{"compound": "orthorhombic ordered MgS0.25Se0.75", "space_group": "#38", "system": "biaxial ε∥ = +2.4%, (001) plane", "method": "PET-OMAD-S (machine-learned potential)", "energy relative to the unstrained cell [meV/atom]": 3.037, "mean in-plane stress, positive in tension [GPa]": 0.819}
{"compound": "rhombohedral Al2Hf5N3", "space_group": "#166", "system": "ε_[11-20] = +0.5%, uniaxial", "method": "HSE06", "computed band gap [eV]": 0.00}
{"compound": "monoclinic Zn2Sb2O7", "space_group": "#12", "system": "ε_[001] = +2.4%, uniaxial", "method": "QSGW", "computed band gap [eV]": 5.09}
{"compound": "trigonal ordered Cd0.5Zn0.5Se0.25Te0.75", "space_group": "#156", "method": "MACE-MPA-0 (machine-learned potential)", "formation energy [eV/atom]": -0.49}
{"compound": "2H-MoS2", "space_group": "P63/mmc", "system": "at 2 GPa", "method": "HSE06", "remark": "doubtful: it includes the strain energy of another functional's geometry", "enthalpy relative to the octahedral (1T) structure [meV/atom]": -357.2}
{"compound": "tetragonal Bi2Mg4O", "space_group": "#139", "method": "r2SCAN", "computed band gap [eV]": 0.24}
{"compound": "rhombohedral In4ZnP4O", "space_group": "#160", "method": "HSE06", "computed band gap [eV]": 0.61}
{"compound": "rhombohedral ScY3O6", "space_group": "#148", "method": "r2SCAN", "volume [Å³/atom]": 14.1}
{"compound": "rhombohedral Ga2Au2ZrMg2", "space_group": "#166", "method": "PET-MAD-S 1.6 (machine-learned potential)", "bulk modulus [GPa]": 97}
{"compound": "tetragonal ZnAg4Sc5", "space_group": "#123", "method": "r²SCAN-L", "formation energy [eV/atom]": -0.25}
{"compound": "tetragonal ZrCs2Br5Cl", "space_group": "#107", "method": "PBEsol", "remark": "doubtful", "hole mass (harmonic mean over directions) [m_e]": 1.192}
{"compound": "O1-NiO2", "system": "shear strain of +1.12% between the [11-20] and [1-100] directions", "method": "rev-vdW-DF2", "energy relative to the unstrained cell [meV/atom]": 0.497, "shear stress [GPa]": 1.440}
{"compound": "tetragonal AlCu3Co", "space_group": "#107", "method": "PBEsol", "volume [Å³/atom]": 11.7}
{"compound": "triclinic C3H6N8", "space_group": "#2", "method": "HSEsol", "computed band gap [eV]": 5.21}
{"compound": "tetragonal SnCo2Ni5", "space_group": "#139", "method": "SevenNet-0 (machine-learned potential)", "shear modulus (Hill average) [GPa]": 51.71, "Young's modulus (Hill average) [GPa]": 141.8, "elastic constant C11 [GPa]": 234.5, "elastic constant C12 [GPa]": 165.5, "elastic constant C13 [GPa]": 160.5, "elastic constant C33 [GPa]": 210.8}
{"compound": "hexagonal ordered Ti0.5Zr1.5Si0.5Ge0.5", "space_group": "#187", "method": "PBEsol", "volume [Å³/atom]": 17.8}